PDMAT on a bare Pt(111) slab, undissociated, 0.94 molecules/nm²; r2SCAN+rVV10 (remark: partly dissociated, with a bond stretched by over 18%); adsorbate charge state from Bader charge analysis (net charge, electron gain negative) 0.55 e; change in work function on adsorption (ΔΦ) -2.38 eV
(CH3)2NNH2 adsorbed on Ru(0001) precovered with 11.8 F per nm², 1.02 nm² cell; rev-vdW-DF2; sum of net atomic Bader charges over the adsorbate 0.82 e; ΔΦ_ads -1.82 eV; highest unscaled harmonic adsorbate frequency ω_max 3143 cm^-1
trisilylamine adsorbed on hydroxylated monoclinic HfO2(001), with 7.6 bridging OH per nm², undissociated, 0.95 molecules/nm²; r2SCAN+rVV10; adsorbate charge state from Bader charge analysis (net charge, electron gain negative) 0.19 e; adsorption-induced vacuum level shift 0.02 eV
HI on F/Ir(111) at an F precoverage of 13.6 atoms/nm², 1.03 nm² surface supercell; rev-vdW-DF2 (remark: an adsorbed state may be short-lived); sum of net atomic Bader charges over the adsorbate 0.69 e; ΔΦ_ads -1.18 eV; highest unscaled harmonic adsorbate frequency ω_max 2107 cm^-1
CH2CN* on NiSi(010) (Ni/Si termination, cell with b < a < c); rev-vdW-DF2; sum of net atomic Bader charges over the adsorbate -1.96 e; ΔΦ (after minus before adsorption) at one adsorbate per 1.16 nm² -0.19 eV; highest unscaled harmonic adsorbate frequency ω_max 3007 cm^-1
atomic Cl adsorbed on Al/Rh-terminated RhAl(110) precovered with 8.9 O per nm², 1.01 nm² cell; rev-vdW-DF2 (remark: the surface itself rearranges; may include a further rebuilding of the surface); sum of net atomic Bader charges over the adsorbate -0.79 e; ΔΦ_ads 0.47 eV; highest unscaled harmonic adsorbate frequency ω_max 346 cm^-1
MoI4 adsorbed on Si-terminated Mo3Si(110) precovered with 8.9 Si per nm², 1.35 nm² cell; rev-vdW-DF2; sum of net atomic Bader charges over the adsorbate -0.58 e; ΔΦ_ads 0.19 eV; highest unscaled harmonic adsorbate frequency ω_max 223 cm^-1
CH3O on I/Mo(321) at an I precoverage of 5.4 atoms/nm², 1.11 nm² surface supercell; rev-vdW-DF2; sum of net atomic Bader charges over the adsorbate -0.60 e; ΔΦ_ads -0.24 eV; highest unscaled harmonic adsorbate frequency ω_max 2991 cm^-1
EtSH adsorbed on GaAs(100)-(2×2), ending in As dimers with one H each, undissociated, 0.78 molecules/nm²; r2SCAN+rVV10; adsorbate charge state from Bader charge analysis (net charge, electron gain negative) -0.01 e; adsorption-induced vacuum level shift -0.39 eV
SiH2CH3 adsorbed on Si-terminated MnP-structured RhSi(011) (b < a < c) precovered with 12.6 Si nm⁻², 1.58 nm² surface supercell; rev-vdW-DF2 (remark: the search may have missed a lower arrangement of the layer); sum of net atomic Bader charges over the adsorbate 0.16 e; ΔΦ_ads -0.16 eV; highest unscaled harmonic adsorbate frequency ω_max 3020 cm^-1
CH4/c(2×2)-Cl/Cu(100), θ(Cl) = 0.5 ML in fourfold hollow sites, undissociated, 0.99 molecules/nm²; r2SCAN+rVV10; adsorbate charge state from Bader charge analysis (net charge, electron gain negative) 0.00 e; change in work function on adsorption (ΔΦ) -0.02 eV
H2_ad on the Si termination of tetragonal WSi2(112) already bearing F adatoms at an areal density of 7.2 nm⁻², 1.24 nm² surface supercell; rev-vdW-DF2 (remark: the surface itself rearranges; may include a further rebuilding of the surface); sum of net atomic Bader charges over the adsorbate 0.01 e; ΔΦ_ads -0.03 eV; highest unscaled harmonic adsorbate frequency ω_max 4266 cm^-1
SiH2I adsorbed on Ni-terminated δ-Ni2Si(100) (axes b < a < c) precovered with 5.7 Cl per nm², 1.05 nm² surface supercell; rev-vdW-DF2; sum of net atomic Bader charges over the adsorbate 0.28 e; ΔΦ_ads -0.36 eV; highest unscaled harmonic adsorbate frequency ω_max 2184 cm^-1
Al(CH3CH(CH2)CH3)(acac) adsorbed on Al/Cu-terminated η2-CuAl(001) (axes b < c < a), acac: acetylacetonate; rev-vdW-DF2; sum of net atomic Bader charges over the adsorbate -1.10 e; ΔΦ (after minus before adsorption) at one adsorbate per 1.48 nm² -0.30 eV; highest unscaled harmonic adsorbate frequency ω_max 3063 cm^-1
Ru(C6H6)(ads) on RuAl(110) with Al/Ru termination; rev-vdW-DF2; sum of net atomic Bader charges over the adsorbate -0.14 e; ΔΦ (after minus before adsorption) at one adsorbate per 1.01 nm² -1.02 eV; highest unscaled harmonic adsorbate frequency ω_max 3107 cm^-1
CoCp2 adsorbed on GaN(0001), with NH2 on three in four of the top Ga atoms and NH3 on the rest, coverage 0.95 per nm², intact; r2SCAN+rVV10 (remark: the slab has an unscreened polarization field); adsorbate charge state from Bader charge analysis (net charge, electron gain negative) 0.02 e; adsorption-induced vacuum level shift -0.19 eV; modulus of the adsorbate's Hirshfeld-projected spin magnetic moment 0.99 μ_B
Sc(Me-amd)3 adsorbed on Al/Sc-terminated Al3Sc(111) precovered with 10.3 Sc per nm², 2.03 nm² cell, Me-amd: N,N'-dimethylacetamidinate; rev-vdW-DF2 (remark: the surface itself rearranges); sum of net atomic Bader charges over the adsorbate -5.25 e; ΔΦ_ads -1.10 eV; highest unscaled harmonic adsorbate frequency ω_max 2988 cm^-1
Mo(C6H6)2_ad on the Si termination of tetragonal MoSi2(112) already bearing Mo adatoms at an areal density of 19.4 nm⁻², 1.65 nm² surface supercell; rev-vdW-DF2 (remark: the surface itself rearranges; an adsorbed state may be short-lived); sum of net atomic Bader charges over the adsorbate -2.13 e; ΔΦ_ads -0.54 eV; highest unscaled harmonic adsorbate frequency ω_max 3068 cm^-1
BOC(CF3)(CHC(CF3)(O)) on the (100) surface of rhodium; rev-vdW-DF2; sum of net atomic Bader charges over the adsorbate -0.62 e; ΔΦ (after minus before adsorption) at one adsorbate per 1.82 nm² 0.24 eV; highest unscaled harmonic adsorbate frequency ω_max 3049 cm^-1
CF2C(O)CC(CF3)O adsorbed on Al/Cu-terminated θ-CuAl2 (101) slab; rev-vdW-DF2; sum of net atomic Bader charges over the adsorbate -2.46 e; ΔΦ (after minus before adsorption) at one adsorbate per 1.88 nm² 0.46 eV; highest unscaled harmonic adsorbate frequency ω_max 1496 cm^-1
atomic H adsorbed on Al-terminated γ-TiAl(110) precovered with 7.3 I per nm², 1.37 nm² cell; rev-vdW-DF2 (remark: the surface itself rearranges; the layer rearranges into a lower form than its reference; an adsorbed state may be short-lived; the search may have missed a lower arrangement of the layer; may include a further rebuilding of the surface); sum of net atomic Bader charges over the adsorbate -0.71 e; ΔΦ_ads 0.04 eV; highest unscaled harmonic adsorbate frequency ω_max 1244 cm^-1
CoCl2 on Co/Si-terminated CoSi(100) with 13.7 preadsorbed Si atoms per nm², 1.17 nm² surface supercell; rev-vdW-DF2 (remark: it may split as it lands); sum of net atomic Bader charges over the adsorbate -1.54 e; ΔΦ_ads 0.19 eV; highest unscaled harmonic adsorbate frequency ω_max 282 cm^-1
ZnEt2 adsorbed on chlorinated α-Al2O3(0001), with 5.1 terminal Cl and 5.1 bridging OH per nm², undissociated, 0.73 molecules/nm²; r2SCAN+rVV10; adsorbate charge state from Bader charge analysis (net charge, electron gain negative) -0.01 e; adsorption-induced vacuum level shift 0.02 eV
Pt(MeCp)Me3 adsorbed on bare Cu2O(111), undissociated, 0.81 molecules/nm²; r2SCAN+rVV10 (remark: partly dissociated, with a bond stretched by over 18%); adsorbate charge state from Bader charge analysis (net charge, electron gain negative) -0.06 e; adsorption-induced vacuum level shift -0.62 eV
isopropanol on bare palladium(111), undissociated, 0.95 molecules/nm²; r2SCAN+rVV10; adsorbate charge state from Bader charge analysis (net charge, electron gain negative) 0.06 e; change in work function on adsorption (ΔΦ) -0.98 eV
SiH2CH3 adsorbed on Si-terminated CoSi2(111) precovered with 2.7 Me-amd per nm², 1.49 nm² cell, Me-amd: N,N'-dimethylacetamidinate; rev-vdW-DF2 (remark: an adsorbed state may be short-lived; the layer has a lower arrangement that the search missed); sum of net atomic Bader charges over the adsorbate -0.10 e; ΔΦ_ads 0.18 eV; highest unscaled harmonic adsorbate frequency ω_max 3013 cm^-1
adsorbed SiCl4 on the silicon-terminated (111) surface of C54-phase TiSi2 already bearing 8.8 bromine adatoms per square nanometer, 1.36 nm² surface supercell; rev-vdW-DF2 (remark: the surface itself rearranges; the layer has a lower arrangement that the search missed; may include a further rebuilding of the surface; the layer is metastable); sum of net atomic Bader charges over the adsorbate -0.01 e; ΔΦ_ads -0.05 eV; highest unscaled harmonic adsorbate frequency ω_max 595 cm^-1
Al(CH3CH(CH2)CH3)(CH2CHCH2) adsorbed at the (100) face of NiAl with Al termination; rev-vdW-DF2; sum of net atomic Bader charges over the adsorbate -1.78 e; ΔΦ (after minus before adsorption) at one adsorbate per 1.0 nm² -0.11 eV; highest unscaled harmonic adsorbate frequency ω_max 2997 cm^-1
Ti(OiPr)4 adsorbed on bare β-Si3N4(0001), undissociated, 0.67 molecules/nm²; r2SCAN+rVV10 (remark: the surface is metastable, as it has a lower form); adsorbate charge state from Bader charge analysis (net charge, electron gain negative) -0.28 e; adsorption-induced vacuum level shift -1.58 eV
H2 adsorbed on Al-terminated Al3Ta(110) precovered with 8.6 CH3 per nm², 1.4 nm² cell; rev-vdW-DF2 (remark: the layer has a lower arrangement that the search missed); sum of net atomic Bader charges over the adsorbate 0.00 e; ΔΦ_ads -0.01 eV; highest unscaled harmonic adsorbate frequency ω_max 4279 cm^-1
SiH2I2 adsorbate on dimerized Si0.5Ge0.5(100), 2×1 reconstruction, every dimer atom carrying exactly one Cl, undissociated, 0.82 molecules/nm²; r2SCAN+rVV10 (remark: one random arrangement of the alloy; at best metastable, as a reacted form is lower in r2SCAN+rVV10); adsorbate charge state from Bader charge analysis (net charge, electron gain negative) 0.03 e; adsorption-induced vacuum level shift 0.05 eV
Zr(NEtMe)4 adsorbed on hydroxylated bixbyite Y2O3(111), with 3.1 bridging OH per nm², undissociated, 0.52 molecules/nm²; r2SCAN+rVV10; adsorbate charge state from Bader charge analysis (net charge, electron gain negative) -0.15 e; adsorption-induced vacuum level shift 0.22 eV